Computed values

Within r²SCAN+rVV10, the reaction Si3H8(g) + H* → SiH3* + Si2H6(g) (exchange with a surface group; the molecule's Si atom gives one of its own H atoms to the leaving group, and takes the surface's) at a surface Si atom on H-terminated Si(001)-(2×1) under −1.5% in-plane strain (surface supercell of 2.29 nm²) is found to have a d(Si–Si) at the TS (bond formed) of 3.50 Å, a TS bond distance Si-H, shorter of the two bonds formed in the reaction of 1.60 Å, a distance between Si and H at the transition state, the longer of two bonds the reaction forms of 2.08 Å, a TS bond length of the Si–Si bond that is cleaved of 2.87 Å, a TS bond length of the shorter of the two Si–H bonds that are cleaved of 1.52 Å and a transition-state interatomic distance of the Si–H bond broken in the reaction, larger of two values of 1.71 Å.